Computed values

| crystal | symmetry | system | method | remark | result | measured |
|---|---|---|---|---|---|---|
| cubic tantalum | Im-3m | F interstitial, HF/H2 atmosphere at 1 bar per gas, in the absence of compound formation | PBEsol on rescaled r2SCAN geometries | not checked against measurements | log10 of the fluorine solubility (atoms per host atom) at 100 °C -23.9; log10 of the fluorine solubility (atoms per host atom) at 400 °C -15.0; log10 of the fluorine solubility (atoms per host atom) at 800 °C -10.7 | - |
| gas-phase reaction Nb(tBu)F4 → NbF4 + tBu | - | - | ωB97M(2)//PBE0-D3(BJ) | not checked against measurements | DH_298 (bond dissociation enthalpy) 205.3 kJ/mol | - |
| fcc calcium | Fm-3m | - | RPBE | - | a-axis lattice constant 5.6213 Å | a = 5.56 Å (fcc, X-ray diffraction) |
| bilayer 3R-MoSe2 with stacking sequence AbA-BcB from bottom to top | - | with +2% biaxial strain applied, stacking notation starts at the bottom, capitals mark anions | rev-vdW-DF2 | not checked against measurements | E_v vs. top-surface vacuum level -5.259 eV; conduction band edge E_c relative to the vacuum level on the upper side -4.359 eV | - |
| amorphous InGaZnO4 quenched at 3 K/ps | - | In atom (bonded to 5 O; to 6 O without the defect; 2.47 Å from the defect) at an O vacancy holding two H (charge +2; as one H on metal and a hydroxyl; the missing O was bonded to 2 In, 1 Ga and 1 Zn; nearest metals Ga at 1.9 Å, Zn at 2.1 Å, In at 2.3 Å, In at 2.5 Å and Zn at 3.3 Å) | HSE06 on r2SCAN geometries | such values missed their lab check, which had only other elements; a learned potential made the glass | C_Q(¹¹⁵In) -273 MHz | - |
| pristine W(110) | - | reaction [C4H3N]H* + Hf(NMe2)4 → [C4H3N]Hf(NMe2)3* + HNMe2 (Hf(NMe2)4 = tetrakis(dimethylamido)hafnium) at a full inhibitor layer of pyrrole (bound by pyrrole → C4H4N* + ½ H2; 4.7 per nm²), 1.48 nm² supercell | rev-vdW-DF2//r2SCAN+rVV10 | not checked against measurements | energy of the adsorbed products relative to the separated reactants -0.21 eV; reaction energy to the fully separated products, referenced to the separated reactants 0.31 eV | - |
| (101) surface of α-cristobalite SiO2 with 4.9 Q³ silanols/nm² | - | band of the Si-H stretch of SiH2 bonded to two O (2 modes per cell) at the reacting site after the step O-SiH3* + H2O → O-SiH2(OH)* + H2 (earlier: SiH3(NiPr2) binds at O-H and loses NiPr2 as HNiPr2), cell area 1.6 nm² | GGA-PBEsol | the product may have lower forms | average length of the bonds undergoing the stretching vibration 1.489 Å | - |
| C54 titanium disilicide | Fddd | vacancy-mediated In diffusion on the Ti sublattice, path: the lowest for long-range travel along one line | RPBE | not checked against measurements | activation barrier for hopping 3.81 eV | - |
| Al2O3 on Al0.25Ga0.75N(0001) | - | O atom (bonded to 3 Al at 1.78 to 2.00 Å; 6.4 Å from the defect's centre; 5.0 Å into the amorphous Al2O3 from the interface at the Ga face (0001) of Al0.25Ga0.75N) at an O vacancy (charge +1; spin moment 1 μB; 3.2 Å into the amorphous Al2O3 from the interface at the N face (000-1) of Al0.25Ga0.75N) in a stack | HSE06 ΔSCF | atoms' shifts narrowly missed their lab check; one small model of the interface; the glass has partly ordered; the mean of any spin-split line | O 1s core-level shift relative to the same atom in the defect-free structure 0.23 eV | - |
| SiH2 adsorption complex on clean Ir(111) | - | coverage 0.98 per nm², reacted: split into SiH (on Ir) and H (on Ir), 1 Si-H bond opened | vdW-DF2 | the same calculation in r2SCAN+rVV10 missed its lab check | reaction energy for chemisorption from the gas, with reaction at the surface (negative = exothermic) -3.91 eV | - |
| gas-phase EI fragmentation pathway BH(OH) + e⁻ → B(OH) + H⁺ + 2e⁻ | - | - | r2SCAN-D4//ωB97X-D3(BJ) | not checked against measurements | minimum energy thermochemically required for the reaction at 0 K 16.24 eV | - |
| wurtzite zinc oxide | - | defect pair of a vacancy on the Zn sublattice and Al at the Zn position, charge +1, spin 1, about Cs symmetry, nucleus: O with 4 Zn at 1.95 to 1.98 Å, 3.03 Å from the atom with the most spin, mean of 2 alike | DD-PBE0 on HSE06 geometries | - | ¹⁷O Fermi contact term -1.68 MHz; ¹⁷O anisotropic hfi parameter (A∥ − a)/2 -2.84 MHz; oxygen-17 quadrupole coupling constant (QCC) -0.60 MHz; net spin within the atom's Voronoi cell 0.030 electrons | - |
| Al at the Σ5 (310)[001] symmetric tilt grain boundary in fcc Cu | - | substituting for Cu 1.1 Å from the boundary plane, one solute atom per 0.81 nm² | r2SCAN meta-GGA | this method missed its lab check | E_seg relative to a substitutional site in bulk Cu (negative if bound) 0.01 eV | - |
| gaseous GaH2(OEt) | - | name: ethoxodihydridogallium | CCSD(T)//ωB97X-D3(BJ) | not checked against measurements | vertical ionization energy 10.18 eV; adiabatic IP 9.40 eV; EA (adiabatic) 0.25 eV; anion VDE 1.11 eV | - |
| one Bi atom on free-standing monolayer 1H-NbS2 with two S vacancies, one in each face and as close as they can be | - | - | RPBE on rev-vdW-DF2 geometries | the same calculation in r2SCAN+rVV10 missed its lab check | E_ads at the most favorable site, referenced to the isolated atom, positive for binding 2.41 eV; E_TS (through-sheet penetration, free atom = 0) -0.05 eV; energy of the lowest-energy site referenced to the adatom on the pristine sheet -0.51 eV; transition-state energy for passing through the sheet, relative to an adatom on the pristine sheet 1.86 eV | - |
| a shorted capacitor of monoclinic (P21/c) ZrO2 (001) between Mo(110) electrodes | - | 8 cation planes thick, clamped to the polar phase's lattice, twofold axis a along the polar phase's long axis, bcc Mo strained to fit the film, abrupt single-domain model | TASK on r2SCAN+rVV10 geometries | not checked against measurements | out-of-plane electric field strength in the film 0.2 MV/cm | - |
| amorphous In-Ga-Zn-O (In:Ga:Zn = 4:1:1) | - | O atom (bonded to 3 In and 1 Ga at 2.05 to 2.42 Å), defect-free, melt-quenched sample 3 | r2SCAN meta-GGA | such values missed their lab check; a learned potential made the glass | C_Q(¹⁷O) -2.66 MHz; electric field gradient asymmetry parameter 0.36 | - |
| asymmetric 51.7° grain boundary (6 -8 5)/(2 0 -1) (Σ25) in L12 Al3Sc | - | - | r2SCAN + Landauer transport | this method missed its lab check on pure metals' clean boundaries | specific resistance 2.05 fΩ m²; R̄ (incident from (6 -8 5) grain) 52.7 %; R̄ (incident from (2 0 -1) grain) 54.6 %; areal Landauer conductance 0.2618 ×10¹⁵ S/m² | - |
| tetragonal hafnium oxide | - | H at the O position | DD-RSH-CAM | this charge state isn't settled | minimum H–Hf interatomic distance in charge state -5 1.93 Å; off-center distance of the H dopant, charge state -5 1.24 Å | - |
| Ta_Mo in MoSi2(112) (tetragonal, Si-terminated, site depth 3.1 Å) | - | - | rev-vdW-DF2 | this method missed its lab check on pure metals | Ta-for-Mo substitution energy vs. solid tantalum and molybdenum 0.45 eV; segregation energy E_seg with respect to the same type of site at a depth of 5.0 Å (negative if this site is favoured) -0.06 eV | - |
| gaseous Te(OMe) | - | name: methoxotellurium | ωB97M-V without VV10//ωB97X-D3(BJ) | - | dipole moment 1.24 D | - |
| amorphous In-Ga oxide (In:Ga = 3:1) | - | O atom (bonded to 4 In; 3.80 Å from the defect) at an O vacancy (charge +2; the missing O was bonded to 4 In; nearest metals In at 2.4 Å, In at 2.5 Å, In at 2.6 Å, In at 3.1 Å and In at 3.2 Å) | LAK on r2SCAN geometries | such values missed their lab check; a learned potential made the glass; includes a lasting rearrangement of the glass | C_Q(¹⁷O) -1.52 MHz | - |
| migration of Cu atoms along the symmetric Σ7 [-111] tilt grain boundary on the (321) plane in fcc Al | - | - | RPBE | the same calculation in r2SCAN missed its lab check | migration barrier of the Cu_Al–V_Al complex in the [-111] direction 0.74 eV; migration barrier of the Cu_Al–V_Al complex in the [1-45] direction 0.74 eV; Cu interstitial(cy) migration barrier along [-111] 0.75 eV; Cu interstitial(cy) migration barrier along [1-45] 0.75 eV | - |
| O vacancy with added NH near the interface of Si4O5N2 on Si(001) | - | 0.3 Å deep in a-Si4O5N2, measured from interface 1 | HSE06 hybrid DFT | one site in one model; not checked against measurements | energy released on binding a free NH radical (positive if bound), charge 0 throughout 5.60 eV; binding energy (positive if bound) relative to a free NH radical (Fermi level at the VBM of Si) 5.60 eV; binding energy (positive if bound) relative to a free NH radical (Fermi level at mid-gap of Si) 5.60 eV; binding energy (positive if bound) relative to a free NH radical (Fermi level at the CBM of Si) 5.60 eV | - |
| gas-phase reaction CH3C(O)OH + Si(OCH3)(OSiH3)3 → CH3OH + Si(OSiH3)3(OC(O)(CH3)) | - | second reactant: a molecular model of a methoxy group; surface modeled: silica | ωB97X-D3(BJ) | - | ΔS‡(298 K, 1 bar) relative to separated reactants on the singlet surface -241.1 J/(mol K); zero-point energy correction to the activation enthalpy from separated reactants (singlet pathway) 8.2 kJ/mol | - |
| wurtzite GaN with 2.08% Mg on the cation sublattice and 2.08% O on the anion sublattice | - | zero external stress, single Ga47MgN47O SQS cell, concerted ferroelectric switching via layered hexagonal geometry | GGA-PBEsol | - | switched charge density along c divided by two (P_s) 132.1 μC/cm² | - |
| a free-standing (111) film of 4 cation layers cut from cubic P-43m ZrO2 | - | bare, held to its symmetry | r2SCAN+rVV10 | the same calculation in HSE06 missed its lab check; keeps its phase only while its symmetry is held; the k-mesh can miss a band edge | bulk-referenced ionization potential on the side with the higher vacuum level 7.64 eV; IP (bulk VBM, lower-vacuum-level side) 7.57 eV | - |
| gas-phase reaction CHF3 → CHF2 + F | - | - | r2SCAN+rVV10//PBE0-D3(BJ) | not checked against measurements | ΔH_r(T = 298 K) 517.2 kJ/mol | - |
| bare Ru(0001) surface | - | reaction MoF6 → MoF5* + F* (dissociative adsorption), 1.01 nm² surface cell | RPBE//r2SCAN+rVV10 | not checked against measurements | reactant adsorption energy (negative if bound) 0.22 eV; E(product) − E(separated reactants) -0.24 eV; reaction energy at the most stable site found, from separated reactants to product -0.46 eV | - |
| wurtzite aluminum nitride | - | defect pair of O at the N position and Ge at the Al position, charge -2, Cs symmetry, atom: the defect's O, with 3 Al as neighbours | HSE06 at r2SCAN's lattice | - | Einstein frequency along the stiffest axis (all other atoms fixed, 72-site supercell, single k-point) 619 1/cm | - |
| the antiphase boundary on (0 1 1) with displacement vector 1/2[1 0 0] in fluorite CoSi2 | - | - | r2SCAN meta-GGA | - | r_max of the interstitial voids (to the nearest nucleus) 2.30 Å | - |
| TMA on Ge(111) terminated by one Cl per top-layer Ge atom | - | non-dissociative adsorption, θ = 0.80 nm⁻² | HSE06-D3//r2SCAN+rVV10 | not checked against measurements; counts from the monomer, though the vapour can be largely dimers | E_ads (negative for stable adsorption) -0.41 eV | - |